First-principles data

Mg₃MnTe₄ (space group P4̄m2), T = 300 K by r2SCAN+rVV10 -> lattice thermal conductivity κ_L of an individual 100 nm crystallite along the a axis 4.7 W/(m K), grain-interior phonon thermal conductivity parallel to b at 100 nm grain size 4.7 W/(m K), grain-interior phonon thermal conductivity parallel to c at 100 nm grain size 3.8 W/(m K)
Ca₂MnTiO₆ (space group P2₁/c), T = 600 K by r2SCAN+U -> lattice thermal conductivity κ_L of an individual 100 nm crystallite along the a axis 3.4 W/(m K), grain-interior phonon thermal conductivity parallel to b at 100 nm grain size 3.4 W/(m K), grain-interior phonon thermal conductivity parallel to c at 100 nm grain size 3.5 W/(m K)
BaZn₂(AsO₄)₂ (space group R3̄), T = 600 K by DFT-r2SCAN -> lattice thermal conductivity κ_L of an individual 100 nm crystallite along the a axis 1.4 W/(m K), grain-interior phonon thermal conductivity parallel to b at 100 nm grain size 1.4 W/(m K), grain-interior phonon thermal conductivity parallel to c at 100 nm grain size 0.86 W/(m K)
Sr₂ScAlO₅ (space group Ima2), T = 300 K by DFT-r2SCAN -> lattice thermal conductivity κ_L of an individual 100 nm crystallite along the a axis 1.8 W/(m K), grain-interior phonon thermal conductivity parallel to b at 100 nm grain size 2.2 W/(m K), grain-interior phonon thermal conductivity parallel to c at 100 nm grain size 3.1 W/(m K)
Li₄SrN₂ (space group I4₁/amd), T = 300 K by DFT-r2SCAN -> lattice thermal conductivity κ_L of an individual 100 nm crystallite along the a axis 8.5 W/(m K), grain-interior phonon thermal conductivity parallel to b at 100 nm grain size 8.5 W/(m K), grain-interior phonon thermal conductivity parallel to c at 100 nm grain size 2.0 W/(m K)
Na2TiOS2 (space group P21/c), at 300 K by DFT-r2SCAN -> lattice thermal conductivity κ_L of an individual 100 nm crystallite along the a axis 1.3 W/(m K), grain-interior phonon thermal conductivity parallel to b at 100 nm grain size 1.2 W/(m K), grain-interior phonon thermal conductivity parallel to c at 100 nm grain size 2.9 W/(m K)
ZnMnGa₄Se₈ (space group P4̄), T = 300 K by r2SCAN+rVV10 -> lattice thermal conductivity κ_L of an individual 100 nm crystallite along the a axis 3.1 W/(m K), grain-interior phonon thermal conductivity parallel to b at 100 nm grain size 3.1 W/(m K), grain-interior phonon thermal conductivity parallel to c at 100 nm grain size 3.9 W/(m K)
Gd₂Hf₂O₅S₂ (space group I4/mmm), T = 600 K by DFT-r2SCAN -> lattice thermal conductivity κ_L of an individual 100 nm crystallite along the a axis 3.2 W/(m K), grain-interior phonon thermal conductivity parallel to b at 100 nm grain size 3.2 W/(m K), grain-interior phonon thermal conductivity parallel to c at 100 nm grain size 1.3 W/(m K)
Ga₂TeS₂ (space group I4₁md), T = 600 K by r2SCAN+rVV10 -> lattice thermal conductivity κ_L of an individual 100 nm crystallite along the a axis 1.2 W/(m K), grain-interior phonon thermal conductivity parallel to b at 100 nm grain size 1.2 W/(m K), grain-interior phonon thermal conductivity parallel to c at 100 nm grain size 1.2 W/(m K)
CaW₂O₆ (space group C2/m), T = 600 K by r2SCAN+U -> lattice thermal conductivity κ_L of an individual 100 nm crystallite along the a axis 3.0 W/(m K), grain-interior phonon thermal conductivity parallel to b at 100 nm grain size 3.2 W/(m K), grain-interior phonon thermal conductivity parallel to c at 100 nm grain size 1.6 W/(m K)
Zn2Mn2Nb2O9 (space group P-3c1), at 300 K by r2SCAN+U -> lattice thermal conductivity κ_L of an individual 100 nm crystallite along the a axis 1.8 W/(m K), grain-interior phonon thermal conductivity parallel to b at 100 nm grain size 1.8 W/(m K), grain-interior phonon thermal conductivity parallel to c at 100 nm grain size 2.0 W/(m K)
SrVO3Cl (space group Pnma), at 600 K by DFT-r2SCAN -> lattice thermal conductivity κ_L of an individual 100 nm crystallite along the a axis 0.81 W/(m K), grain-interior phonon thermal conductivity parallel to b at 100 nm grain size 2.7 W/(m K), grain-interior phonon thermal conductivity parallel to c at 100 nm grain size 0.86 W/(m K)
PKU-5 (Al4B6O15), at 600 K by DFT-r2SCAN -> lattice thermal conductivity κ_L of an individual 100 nm crystallite along the a axis 3.6 W/(m K), grain-interior phonon thermal conductivity parallel to b at 100 nm grain size 3.6 W/(m K), grain-interior phonon thermal conductivity parallel to c at 100 nm grain size 7.6 W/(m K)
alpha-PbO2-type TiO₂, T = 300 K by DFT-r2SCAN -> lattice thermal conductivity κ_L of an individual 100 nm crystallite along the a axis 5.9 W/(m K), grain-interior phonon thermal conductivity parallel to b at 100 nm grain size 4.1 W/(m K), grain-interior phonon thermal conductivity parallel to c at 100 nm grain size 6.9 W/(m K)
Nd3NbO7 (space group Pnma), at 300 K by DFT-r2SCAN -> lattice thermal conductivity κ_L of an individual 100 nm crystallite along the a axis 2.4 W/(m K), grain-interior phonon thermal conductivity parallel to b at 100 nm grain size 2.0 W/(m K), grain-interior phonon thermal conductivity parallel to c at 100 nm grain size 1.8 W/(m K)
K₂SrCeSe₄ (space group P2/m), T = 600 K by r2SCAN+rVV10 -> lattice thermal conductivity κ_L of an individual 100 nm crystallite along the a axis 1.5 W/(m K), grain-interior phonon thermal conductivity parallel to b at 100 nm grain size 1.9 W/(m K), grain-interior phonon thermal conductivity parallel to c at 100 nm grain size 0.88 W/(m K)
Sr₂ZnBiN (space group P2₁/m), T = 300 K by r2SCAN+rVV10 -> lattice thermal conductivity κ_L of an individual 100 nm crystallite along the a axis 1.4 W/(m K), grain-interior phonon thermal conductivity parallel to b at 100 nm grain size 2.0 W/(m K), grain-interior phonon thermal conductivity parallel to c at 100 nm grain size 0.96 W/(m K)
CrSbO₄ (space group Cmmm), T = 600 K by r2SCAN+U -> lattice thermal conductivity κ_L of an individual 100 nm crystallite along the a axis 12 W/(m K), grain-interior phonon thermal conductivity parallel to b at 100 nm grain size 9.8 W/(m K), grain-interior phonon thermal conductivity parallel to c at 100 nm grain size 21 W/(m K)
Ba₃LaScS₆ (space group R3̄c), T = 600 K by r2SCAN+rVV10 -> lattice thermal conductivity κ_L of an individual 100 nm crystallite along the a axis 0.81 W/(m K), grain-interior phonon thermal conductivity parallel to b at 100 nm grain size 0.81 W/(m K), grain-interior phonon thermal conductivity parallel to c at 100 nm grain size 1.1 W/(m K)
CsSc5S8 (space group C2/m), at 300 K by DFT-r2SCAN -> lattice thermal conductivity κ_L of an individual 100 nm crystallite along the a axis 1.5 W/(m K), grain-interior phonon thermal conductivity parallel to b at 100 nm grain size 4.2 W/(m K), grain-interior phonon thermal conductivity parallel to c at 100 nm grain size 1.1 W/(m K)
ordered TiGe₀.₁₂₅Si₀.₈₇₅ (space group P1̄), T = 300 K by DFT-r2SCAN (remark: metallic, and in good metals electrons carry most of the heat; the lattice part leaves out scattering by electrons, so may be too high) -> lattice thermal conductivity κ_L of an individual 100 nm crystallite along the a axis 8.4 W/(m K), grain-interior phonon thermal conductivity parallel to b at 100 nm grain size 8.1 W/(m K), grain-interior phonon thermal conductivity parallel to c at 100 nm grain size 9.0 W/(m K)
AgPdF₆ (space group P1̄), T = 300 K by DFT-r2SCAN -> lattice thermal conductivity κ_L of an individual 100 nm crystallite along the a axis 1.7 W/(m K), grain-interior phonon thermal conductivity parallel to b at 100 nm grain size 2.8 W/(m K), grain-interior phonon thermal conductivity parallel to c at 100 nm grain size 3.0 W/(m K)
Na₃Mg₂P₅O₁₆ (space group P2/c), T = 300 K by DFT-r2SCAN -> lattice thermal conductivity κ_L of an individual 100 nm crystallite along the a axis 1.5 W/(m K), grain-interior phonon thermal conductivity parallel to b at 100 nm grain size 1.5 W/(m K), grain-interior phonon thermal conductivity parallel to c at 100 nm grain size 1.4 W/(m K)
Mg₂PdF₈ (space group C2/m), T = 600 K by DFT-r2SCAN -> lattice thermal conductivity κ_L of an individual 100 nm crystallite along the a axis 2.1 W/(m K), grain-interior phonon thermal conductivity parallel to b at 100 nm grain size 3.0 W/(m K), grain-interior phonon thermal conductivity parallel to c at 100 nm grain size 2.5 W/(m K)